DFT results

Crystal; Space group; System; Method; Remark; Result
Al3InZn2O8; P1; -; LDA; -; "calculated largest energy gap near the Fermi level 2.055 eV; calculated ε(lowest unoccupied) − ε(highest occupied) 2.055 eV"
AlIn3B2N6; P31m; -; PBE; -; electron effective mass m* 0.15 m_0
Sn2Hf2SeS7; P1; -; PBE; -; E_f -0.8 eV per atom
alpha-titanium nitride iodide; -; neutral nitrogen vacancy (V_N), simulation box of 24 atoms; vdW-DF-C09; doubtful; "net magnetic moment of the simulation cell (spin only) 0.000 μB; maximum spin magnetic moment on a single atom 0.000 μB"
half-Heusler PtTiGe; F-43m; (110) surface plane, film 12.5 angstroms in thickness; PET-MAD-S 1.6+D3(BJ) (machine-learned potential); -; γ_surf 2.4 J/m2
BiSbTe3; R3m; sheet, 3 layers; r2SCAN+rVV10; doubtful; ionization energy 4.9 eV
Al4AsP3; P-43m; -; PBEsol; -; calculated band-gap energy 1.2 eV
Hg2Cd3S4Se; R3m; -; PBE; -; "lattice parameter a 4.249 Å; length of lattice vector c 51.96 Å"
β-indium monoselenide; -; atomically thin sheet, 1L; SevenNet-0+D3(BJ) (machine-learned potential); -; E_f -0.4 eV per atom
FeB-type hafnium monosilicide; -; (001) surface plane, film 10.4 angstroms in thickness; PBE; doubtful: it includes the strain energy of another functional's geometry; γ_surf 2.3 J/m2
CoIrRu2; P3m1; gold on the ruthenium site (Au_Ru) (site 2 of 6), dopant: Au, 5.56%; PBE; -; "density of states within about 0.4 eV of the Fermi energy 1.076 states/eV per atom; spin polarization near the Fermi level -4.33 %; net magnetic moment of the simulation cell (spin only) 14.45 μB; maximum spin magnetic moment on a single atom 1.774 μB"
GaAlB2N4; P3m1; (11-20) surface, 4.3 Å film; PBE; -; "mean nearest-neighbor separation 1.585 Å; height difference between the highest and lowest nuclei in the film 3.155 Å; shortest nearest-neighbor distance 1.426 Å"
Mo2W3; C2/m; (100) surface plane, film 12.8 angstroms in thickness; LDA; -; density of states within about 0.2 eV of the Fermi energy 0.733 states/eV per atom
CrMoW2N4; P-3m1; -; PBEsol; doubtful; "lattice parameter a 2.823 Å; length of lattice vector c 11.03 Å"
Al4Pt3; C2/m; -; r²SCAN; -; density of states within about 0.4 eV of the Fermi energy 0.338 states/eV per atom
TaVC2; P4/mmm; -; LDA; -; "density of states within about 0.2 eV of the Fermi energy 0.511 states/eV per atom; average band velocity magnitude at EF 5.119 10⁵ m/s"